Calculated properties

Ga3ZnY2 (No. 156) was studied in DFT-PBEsol, where its electron-phonon resistivity at 300 K equals 104 uOhm cm.

Within DFT (LDA), Hf5Te (No. 12) (remark: doubtful: it includes the strain energy of another functional's geometry) is found to have an E_form of -0.1 eV per atom.

Within DFT-r2SCAN, Pd2LaSr (No. 123) (remark: doubtful) is found to have an average vF of 5.169 10⁵ m/s.

Within AM05, CdZn3Ba2O6 (No. 5) is found to have an average volume per atom of 14 A^3/atom.

ordered Sn0.5Ge0.5O2 (No. 65) was studied in DFT-HSE06, where its lowest q = 0 optical phonon frequency ν_opt (minus sign if imaginary) equals 142.0 cm^-1.

ordered Cd0.5Hg0.5Te (No. 160) was studied in Stillinger-Weber (force field), where its average volume per atom equals 34 A^3/atom.

ordered Sr0.5Ca0.5O (No. 141) (-1.5% strain applied along the [110] axis) was studied in DFT-PBEsol, where its lowest q = 0 optical phonon frequency ν_opt (minus sign if imaginary) equals 137.9 cm^-1, its average high-frequency dielectric constant equals 3.874 and its direction-averaged n(0) equals 1.968.

Mg2Rb2AsSb (No. 99) was studied in DFT-PBEsol (remark: doubtful), where its static k value equals 13.